## KEuAu5Ge3 in P4/nmm
the learned potential PET-OMATPES, at its own relaxed structure and not DFT's results
equilibrium volume predicted by a machine-learned interatomic potential: 21.93 Å³/atom
E_form (relaxed and evaluated with an ML potential): -0.390 eV per atom
energy above the convex hull after relaxation with a machine-learned potential alone: 32 meV atom⁻¹

## Na6C2O7 in P-6, hexagonal
a learned potential, which relaxed it where DFT didn't results
equilibrium volume predicted by a machine-learned interatomic potential: 12.73 Å³/atom
E_form (relaxed and evaluated with an ML potential): -1.816 eV per atom
energy above the convex hull after relaxation with a machine-learned potential alone: 36 meV atom⁻¹

## SbBO3 in Pbcm, orthorhombic
a learned potential, which relaxed it where DFT didn't results
equilibrium volume predicted by a machine-learned interatomic potential: 13.27 Å³/atom
E_form (relaxed and evaluated with an ML potential): -2.026 eV per atom
energy above the convex hull after relaxation with a machine-learned potential alone: 71 meV atom⁻¹

## K4CO5 in Cc, monoclinic
the learned potential PET-MAD, at its own relaxed structure and not DFT's results
equilibrium volume predicted by a machine-learned interatomic potential: 18.59 Å³/atom
E_form (relaxed and evaluated with an ML potential): -1.595 eV per atom
energy above the convex hull after relaxation with a machine-learned potential alone: 37 meV atom⁻¹

## Sr3Zn3Sb4 in I-43d, cubic
a learned potential, which relaxed it where DFT didn't results
equilibrium volume predicted by a machine-learned interatomic potential: 25.93 Å³/atom
E_form (relaxed and evaluated with an ML potential): -0.733 eV per atom
energy above the convex hull after relaxation with a machine-learned potential alone: 69 meV atom⁻¹

## TiWB in P42/mcm
a learned potential, which relaxed it where DFT didn't results
equilibrium volume predicted by a machine-learned interatomic potential: 12.17 Å³/atom
E_form (relaxed and evaluated with an ML potential): -0.446 eV per atom
energy above the convex hull after relaxation with a machine-learned potential alone: 119 meV atom⁻¹

## K2MoS3 in P321, trigonal
a learned potential, which relaxed it where DFT didn't results
equilibrium volume predicted by a machine-learned interatomic potential: 26.29 Å³/atom
E_form (relaxed and evaluated with an ML potential): -1.047 eV per atom
energy above the convex hull after relaxation with a machine-learned potential alone: 49 meV atom⁻¹

## LiTlMnO3 in P-1, triclinic
the learned potential PET-OMATPES, at its own relaxed structure and not DFT's results
equilibrium volume predicted by a machine-learned interatomic potential: 13.57 Å³/atom
E_form (relaxed and evaluated with an ML potential): -1.686 eV per atom
energy above the convex hull after relaxation with a machine-learned potential alone: 120 meV atom⁻¹